Simulation summary

- As2 Ca1 O6 (space group No. 162), temperature: 300: HSE lattice thermal conductivity in its best direction at 300 K by the Boltzmann equation in HSE06 23.18 W/(m K), mean lattice thermal conductivity with one isotope of each element at 300 K by the Boltzmann equation in HSE06 18.14 W/(m K), share of the heat-carrying phonons' scattering that is by four-phonon collisions at 300 K by the Boltzmann equation in HSE06 4.0 %, free path beyond which half of the heat is carried at 300 K by the Boltzmann equation in HSE06 39.1 nm, lattice thermal conductivity along a at 300 K by the Boltzmann equation in HSE06 23.18 W/(m K), lattice thermal conductivity along b at 300 K by the Boltzmann equation in HSE06 23.18 W/(m K)
- As1 Ge2 Si1 (space group No. 166): r2SCAN+D4 density 4.59 g/cm³, energy above competing phases 59 meV/atom
- Ca1 O14 Si4 Ta2 (space group No. 26): HSE theoretical band gap 5.58 eV
- BaTh5P4 (barium thorium phosphide) (space group No. 164): GGA-PBEsol bulk modulus 53 GPa